Calculated properties

With PBEsol on HSE06 geometries, we obtain for N on the O site next to Ge on the La site in hexagonal La$_2$O$_3$ in P-3m1 (charge +3, spin 1/2, on the O site with 4 La at a mean 2.39 Å, about C1 symmetry, nucleus: Ge with 3 O at 1.75 to 1.77 Å and 1 N at 1.91 Å, part of the defect, 1.91 Å from the atom with the most spin) (remark: the isotropic part lacks core polarization) a ⁷³Ge Fermi contact hyperfine interaction of 16.0 MHz and a ⁷³Ge dipolar hyperfine constant T (A∥ = a$_{iso}$ + 2T) of 0.50 MHz.

With r2SCAN, we obtain for Si on Hf's site next to interstitial H in HfSiO4 in I41/amd (charge +1) a Q_O (Bader, single atom at r = 3.4 Å from the defect centre) of -1.49 e, a Q_Si (Bader, single atom at r = 3.8 Å from the defect centre) of 3.19 e and a Q_O (Bader, single atom at r = 3.9 Å from the defect centre) of -1.48 e.

With r2SCAN+rVV10, we obtain for the reaction C2H5* → C2H5(g) (desorption of a radical) at a surface In atom on otherwise H-covered InN(0001) (H on three top atoms in four, a neighbouring In bears H, 1.30 nm² cell) (remark: not checked against measurements) a desorption energy, ΔE$_{des}$ of 2.10 eV.

Calculations on a self-supporting film (orientation (100), thickness 1.16 nm) of Mo$_3$Si in Pm-3n (9 atomic planes, Mo/Si termination top and bottom, 300 K, I ∥ less conductive in-plane <100> axis) with PBEsol + non-self-consistent spin-orbit coupling on rescaled r2SCAN geometries (remark: not checked against measurements) yield a ballistic Landauer conductance per unit width at μ − E$_F$ = -0.2 eV of 9.41 G₀/nm, a ballistic Landauer conductance per unit width at μ − E$_F$ = -0.1 eV of 10.5 G₀/nm, a ballistic Landauer conductance per unit width at μ − E$_F$ = +0.1 eV of 9.95 G₀/nm and a ballistic Landauer conductance per unit width at μ − E$_F$ = +0.2 eV of 9.87 G₀/nm.

Calculations on the reaction H(g) + NH2* → NH* + H2(g) (abstraction by a radical) at a surface C atom on otherwise H-terminated diamond (111) surface (with an H-terminated C neighbour, 0.88 nm² supercell) with HSE06-D3(BJ)//r2SCAN+rVV10 with a ωB97M-V cluster correction (remark: r2SCAN+rVV10 missed its lab check on barriers) yield an activation energy with respect to the adsorbed reactant of 0.51 eV, a TS energy vs. separated reactants of 0.56 eV, a barrier for the back reaction of the adsorbed products of 0.75 eV and a ΔE‡_overall, largest rise from any state to a subsequent one, desorption step included of 0.56 eV.

With RPBE//rev-vdW-DF2, we obtain for CH$_3$CH(CH$_3$)OH* on Ru(0001) bearing 1.9 pre-adsorbed 1,3-cyclohexadiene (chd) molecules per nm² (1.59 nm² cell, chd: 1,3-cyclohexadiene) (remark: the same calculation in rev-vdW-DF2 missed its lab check on clean surfaces; the clean surface's cell may differ in width) a change in adsorption energy relative to the clean surface (positive = weaker binding) of 0.31 eV.

Calculations on an O atom (bonded to 2 In and 2 Zn; 2.64 Å from the defect) at an O vacancy with one H 3.6 Å away (charge -1; as H on metal; the missing O was bonded to 1 In and 3 Zn; the metals nearest to the vacant site are In at 2.0 Å, Zn at 2.1 Å, In at 2.4 Å, In at 2.6 Å and Zn at 3.1 Å) in In-Zn-O in the amorphous phase (In:Zn at. ratio 1:1) with LAK on r2SCAN geometries (remark: such values missed their lab check; a learned potential made the glass; it may ionize in a larger cell; metals trap two of the electrons, and in HSE06 such forms are almost never as stable as charge +1) yield a NQCC C_Q for ¹⁷O of -1.26 MHz.

Calculations on Mn substituting for Al at the Σ7 (321)[-111] symmetric tilt grain boundary in CsCl-type NiAl (1.09 solute atoms per nm²) with r2SCAN + Landauer transport (remark: this method missed its lab check on pure metals' clean boundaries; what a magnetic solute adds depends strongly on the functional; may not be converged) yield a ΔRA relative to the clean boundary of 0.028 fΩ m², a Sharvin-corrected specific resistance of 0.768 fΩ m², a mean electron reflection probability of 44.5 % and a conductance per area from the Landauer formula of 0.5794 ×10¹⁵ S/m².

With r2SCAN, we obtain for an O atom (bonded to 3 Ga; 3.04 Å from the defect) at an O vacancy with one H 2.1 Å away (charge -1; as H on metal; the missing O was bonded to 3 Ga; the metals nearest to the vacant site are Ga at 1.4 Å, Ga at 1.6 Å, Ga at 2.2 Å, Ga at 3.2 Å and Ga at 3.6 Å) in amorphous Ga$_2$O$_3$ (a-Ga$_2$O$_3$) (remark: such values missed their lab check; a learned potential made the glass; metals trap two of the electrons) a NQCC C_Q for ¹⁷O of 4.75 MHz and a η$_Q$ of 0.49.

Calculations on an interstitial B atom beneath the Ir(100) surface (B areal density 1.7 nm⁻², energetically preferred site between 2.15 and 4.3 Å deep) with r2SCAN+rVV10 on rescaled rev-vdW-DF2 geometries (remark: the same calculation in rev-vdW-DF2 missed its lab check on pure metals; the real surface reconstructs, unlike this one) yield a ΔE$_{abs}$ for BH$_3$(g) → B(abs) + 3/2 H$_2$(g) (negative if exothermic) of -0.34 eV and an E$_{rel}$ with respect to B_ads of 2.29 eV.

Calculations on a surface W atom (bonded to 10 W, and to 2 Cl of the adsorbate; 0.1 Å above the adsorbate-free surface's top heavy atom) beside the adsorbed product of the step WCl4* → WCl3* + Cl* (earlier: WCl5 dissociates at its bond to Cl) on pristine W(110) (θ = 0.88 nm⁻²) with r2SCAN ΔSCF on r2SCAN+rVV10 geometries (remark: its lab check passed, but had no case like this; the product may have lower forms) yield a W 4f7/2 core-level binding energy relative to E$_F$ (calibrated against one experimental peak) of 31.40 eV, a W 4f7/2 core-level shift with respect to the substrate line of 0.01 eV, an initial-state component of the W 4f7/2 binding energy shift with respect to the substrate line of 0.23 eV and a W 4f7/2 core-level shift from the substrate line (final-state part only) of -0.22 eV.

With binary-encounter-Bethe (BEB) theory on G0W0 levels//ωB97X-D3(BJ), we obtain for gaseous CH2I (name: iodomethyl radical) (remark: this method missed its lab check) a total electron-impact ionization cross section at the peak of 8.40 Å².

With RPBE ΔSCF on r2SCAN+rVV10 geometries, we obtain for a surface Si atom (bonded to 4 Ni and Si, and to F of the adsorbate; 0.1 Å above the adsorbate-free surface's top heavy atom; one of 2 alike) beside reacted TaF5 (split into F4Ta (on Si) and F (on Si)) on bare NiSi(010), in the setting Pnma, whose b is the shortest axis (coverage 0.89 per nm²) (remark: its lab check passed, but had no case like this; the thin slab distorts; the surface is metastable, as it has a lower form; other products may be lower) a Si 2p3/2 core-level binding energy relative to E$_F$ (calibrated against one experimental peak) of 100.13 eV and a Si 2p3/2 core-level shift with respect to the substrate line of 0.45 eV.

Calculations on the rupture of the Ge–N bond of GeF$_3$-NHGe(OH)$_3$ (a molecular model of the oxidised surface of germanium nitride) by the HF$_2$⁻ anion in water (3 additional explicit water molecules, 1 M etchant, associative mechanism) with ωB97M-V/SMD//B3LYP-D4 (remark: this method missed its lab check) yield a free energy of the pre-reaction complex with respect to the isolated reactants at 25 °C of 11.9 kJ/mol, a ΔG$_{TS1}$ relative to the sum of the isolated reactants (Ge–O bond making, T = 25 °C) of 12.9 kJ/mol, a Gibbs free energy of the first intermediate (adduct) relative to the separated reactants at 25 °C of -24.1 kJ/mol, a Gibbs free energy change from the separated reactants to the second intermediate, an adduct, at 25 °C of -21.6 kJ/mol, a TS3 Gibbs energy vs. free reactants (2 H transfers, 25 °C) of -20.2 kJ/mol and a ΔG(INT3, adduct) vs. separated reactants at 25 °C of -33.1 kJ/mol.

Calculations on a Te substitutional next to an Au substitutional in Si (charge 0, spin 1/2, about Cs symmetry, nucleus: Si with 4 Si at 2.36 to 2.37 Å, 5.9 Å from the atom with the most spin, mean of 2 alike) with DD-PBE0 on HSE06 geometries (remark: the isotropic part lacks core polarization) yield a Fermi-contact hyperfine coupling a for silicon-29 of -28.6 MHz and a ²⁹Si dipolar hyperfine coupling T (A∥ = a$_{iso}$ + 2T) of -4.32 MHz.

With rev-vdW-DF2, we obtain for the band of the O-H stretch of weakly hydrogen-bonded OH bonded to Si (one mode per cell) at the reacting site after the step O-H* + Si(nPr)(OMe)3 → O-Si(OMe)3* + C3H8 on α-cristobalite SiO$_2$(101) surface with 4.9 single silanol groups per nm² (1.6 nm² supercell) (remark: such values missed their lab check in r2SCAN+rVV10; the product may have lower forms) a harmonic frequency of 3573 cm⁻¹.

Calculations on a vacuum-separated Hf$_{0.5}$Zr$_{0.5}$O$_2$ (-111) slab containing 6 cation layers and constructed from the monoclinic structure (space group P21/c) (plane-by-plane Hf–Zr alternation, no passivation, Sc_Hf ×2 and V_O ×1 per 44 Å², dopants in the outermost cation plane) with one-shot HSE06 on r2SCAN+rVV10 orbitals and geometries (remark: not checked against measurements; the k-mesh can miss a band edge) yield a dopant-side surface ionization potential of 6.76 eV, an energy from the valence band maximum to the vacuum level at the far face of 7.59 eV, a surface electron affinity on the side of the slab closer to the dopants of 1.61 eV, a depth of the conduction band minimum below the vacuum level of the far face of 2.45 eV and a theoretical electronic band gap (counting any surface states) of 5.1 eV.

With r2SCAN, we obtain for an O atom (bonded to 3 In and 1 Ga; 2.87 Å from the defect) at an O vacancy (charge 0; the missing O was bonded to 1 In, 1 Ga and 1 Zn; nearest metals Zn at 1.5 Å, In at 1.6 Å, Ga at 2.6 Å, Ga at 3.3 Å and In at 3.7 Å) in non-crystalline InGaZnO$_4$ formed by cooling at 3 kelvin per picosecond (remark: such values missed their lab check; a learned potential made the glass) a NQCC C_Q for ¹⁷O of 1.61 MHz and a η$_Q$ of 0.89.

Calculations on the reaction Si-O + H2S → Si-SH + H-O of one molecule with one Si-O bond in non-crystalline Si$_2$N$_2$O (for one representative 1.64 Å Si–O bond, attacked Si coordinated by 1 O and 3 N, leaving O by 2 Si, Si–O–Si angle 114°) with PBE0-D3(BJ) on r2SCAN+rVV10 geometries (remark: a learned potential made the glass; the highest of 2 saddles; the attacked bond doesn't fully break) yield a theoretical zone-centre energy gap of the cell at the reaction's saddle point of 5.00 eV.

Calculations on the aqueous conversion of [Ge(C4H4O5)(OH)3]⁻ (trigonal bipyramidal, singlet, ligand bound by 1 alcohol O and 1 carboxyl O, protonated at carboxyl O) to [Ge(C4H3O5)(OH)2(H2O)]⁻ (octahedral, singlet, ligand bound by 1 alcohol O and 2 carboxyl O) (balanced by liquid water; ligand, in any protonation state: L-malate) with PBE0-D3(BJ)/SMD//B3LYP-D4 with no outer waters (remark: not checked against measurements) yield a ΔG⦵ at 25 °C of 17.5 kJ/mol.

Calculations on monolayer-H-terminated 4H-SiC(0001), one H per surface Si atom, after adsorbing 4.1 HF per nm² (surface unit cell of 0.98 nm²) with r2SCAN+rVV10 (remark: a rebuilt layer, which a real surface needn't reach; from a provisional projection; on the hexagonally stacked one of this polytype's two terraces) yield a mean ICOHP of the intact Si–C back bonds before modification, for surface Si bonded to 1 F of the added atoms of -7.02 eV and an average Si-C back-bond ICOHP after surface modification (unbroken bonds, surface Si with 1 added F) of -7.44 eV.

With r2SCAN+rVV10, we obtain for the etch step (*Ge)(*GeH)(*Si)SiH → the surface without it + SiH2(g) (SiH2 leaving, with its neighbour's H) on (100)-oriented Si$_{0.5}$Ge$_{0.5}$ with a 2×1 surface whose dimer atoms each carry one H (at the Si that starts bonded to H at 1.49, Si at 2.36, Ge at 2.40 and Ge at 2.45 Å, whose 2.40 Å bond breaks, whose 2.36 Å bond breaks, whose 2.45 Å bond breaks, 1.22 nm² cell) (remark: this method missed its lab check on barriers; for the first to leave a perfect terrace; one random arrangement of the alloy; the products lie above the transition state; the saddle covers only part of the step) a reaction barrier of 1.31 eV.

Calculations on the reaction of HCl with AlCl2(H2O)–SbH2 (model compound for AlSb) that cleaves the Al–Sb linkage in aqueous solution (explicit solvation by 3 extra waters, 1 molar etchant in preassociated form, direct channel, not via an adduct) with PBE0-D3(BJ)/SMD//B3LYP-D4 (remark: this method missed its lab check; includes the metal's uptake of water; the metal may hold too few waters) yield a free energy of the pre-reaction complex with respect to the isolated reactants at 25 °C of 0.4 kJ/mol, a free energy of TS1 (H transfer) relative to isolated reactants at 25 °C of 24.4 kJ/mol, a ΔG(intermediate) vs. separated reactants (bond intact, no new ligand on the metal except H2O, 25 °C) of -51.6 kJ/mol, a ΔG of TS2 relative to the separated reactants (Al–Cl formation and Al–Sb cleavage, 25 °C) of 6.7 kJ/mol and a relative free energy of the product complex (PC) at 25 °C, with the sum of the isolated reactants set to zero of -76.2 kJ/mol.

With r2SCAN, we obtain for a Zn atom (bonded to 5 O; 2.13 Å from the defect) at an O vacancy holding one H (charge -1; as H on metal; the missing O was bonded to 2 In, 1 Ga and 1 Zn; nearest metals In at 2.1 Å, Zn at 2.1 Å, Ga at 2.3 Å, In at 2.9 Å and Ga at 3.4 Å) in amorphous In-Ga-Zn oxide (In:Ga:Zn = 2:3:1) (remark: not checked against measurements; a learned potential made the glass; it may ionize in a larger cell; metals trap two of the electrons, and in HSE06 such forms are almost never as stable as charge +1; without the cell's charged background, about 0.2 eV higher per unit of positive charge; with the core hole its sign may differ) an initial-state Zn 1s core-level binding energy shift relative to the Zn average in the defect-free film of -0.56 eV and a ΔE$_B$(Zn 1s, initial state) with respect to the same site in the defect-free cell of -0.12 eV.

Calculations on an interstitial F atom next to In on the Ga site in GaN (defect charge 0, electron spin 1/2, point symmetry ~C1) with r2SCAN on HSE06 geometries (remark: this charge is never the stable one) yield a summed spin population Σρ(F) of 0.07 electrons, a summed spin population Σρ(Ga) of -0.01 electrons, a summed spin population Σρ(In) of 0.00 electrons and a summed spin population Σρ(N) of 0.94 electrons.

With HSE06, we obtain for O on N's site next to Si on B's site in BN in F-43m (charge +1, spin 1/2, about Cs symmetry, nucleus: N with 3 B at 1.56 to 1.57 Å and 1 Si at 1.69 Å, 3.09 Å from the atom with the most spin, mean of 2 alike) (remark: this charge is never the stable one) a nitrogen-14 hyperfine interaction tensor eigenvalue closest to zero of 5.13 MHz, a ¹⁴N A-tensor eigenvalue of intermediate magnitude of 5.27 MHz, a largest-magnitude principal value of the ¹⁴N hyperfine tensor of 8.49 MHz and a core polarisation term of the ¹⁴N isotropic HFCC of -0.64 MHz.

With r2SCAN, we obtain for solute Ir atoms in Ru$_2$Al$_3$ in I4/mmm (chemical potentials bounded by the elemental phases or spontaneous vacancy formation, competing compounds not considered) (remark: this method missed its lab check; this route is in doubt) an equilibrium activation energy for diffusion by the Al vacancy mechanism, relative to its most stable site (Ru-rich limit) of 4.22 eV and an activation energy for Al-vacancy-mediated diffusion at equilibrium under Al-rich conditions, referenced to the most stable site of 8.69 eV.

With r2SCAN, we obtain for N on the O site in rhombohedral LaAlO$_3$ (total spin moment of 0 μB in the +3 charge state and 1 μB in the +2 charge state, with a metastable structure in the +3 charge state) (remark: one charge is never the lowest (negative U); one charge would lose its carrier to a band; this method missed its lab check) a (+2/+3) triple donor level above the valence band of -0.35 eV and a (+2/+3) triple donor level below the conduction band of 4.74 eV.

With r2SCAN, we obtain for a Zn atom (bonded to 5 O; 2.91 Å from the defect) at interstitial H (charge +1; as a hydroxyl; nearest metals In at 2.5 Å, Ga at 2.6 Å, Zn at 2.6 Å, In at 2.6 Å and In at 2.7 Å) in amorphous In-Ga-Zn oxide (In:Ga:Zn = 3:1:1) (remark: not checked against measurements; a learned potential made the glass; without the cell's charged background, about 0.2 eV higher per unit of positive charge; with the core hole its sign may differ) an initial-state Zn 1s core-level binding energy shift relative to the Zn average in the defect-free film of 0.12 eV and a ΔE$_B$(Zn 1s, initial state) with respect to the same site in the defect-free cell of 0.08 eV.

Calculations on a missing O atom next to Y on the Zr site in ordered Hf$_{0.5}$Zr$_{0.5}$O$_2$ in Pc (polar orthorhombic phase, Hf and Zr in alternate (001) planes, charge 0, spin 1/2, on the O site with 1 Hf and 2 Zr at a mean 2.11 Å, about C1 symmetry, nucleus: O with 2 Zr at 2.10 to 2.36 Å and 2 Hf at 2.17 to 2.20 Å, 2.2 Å from the atom with the most spin) with r2SCAN on HSE06 geometries (remark: the sign means little, as η is near 1) yield a ¹⁷O quadrupole coupling constant of -0.94 MHz.

Calculations on a Cl atom (in Cl4Mo; bonded to Mo, and to 2 Cu of the surface; one of 2 alike) of the adsorbed product of the step MoCl5 → MoCl4* + Cl* on pristine Cu(110) (θ = 0.93 nm⁻²) with r2SCAN+rVV10 (remark: the product may have lower forms) yield a Cl–Mo bond length of 2.50 Å, a min. Cl-Cu bond length (to surface) of 2.28 Å, a maximum Cl–Cu bond distance to the substrate of 2.45 Å and a height relative to the topmost heavy atom of the surface before adsorption of 2.0 Å.

Calculations on the gas-phase ligand exchange Ti(CH3)2Cp2 + BH3 → TiH(CH3)Cp2 + BH2CH3 with transition-state theory with Eckart tunneling on r2SCAN-D4//ωB97X-D3(BJ) (remark: not checked against measurements; overstated, as the saddle lies below the reactants) yield a log10(k$_∞$/cm³ molecule⁻¹ s⁻¹) at 100 °C of -12.8, a log10(k$_∞$/cm³ molecule⁻¹ s⁻¹) at 200 °C of -13.0, a log10(k$_∞$/cm³ molecule⁻¹ s⁻¹) at 300 °C of -13.1 and a log10(k$_∞$/cm³ molecule⁻¹ s⁻¹) at 400 °C of -13.1.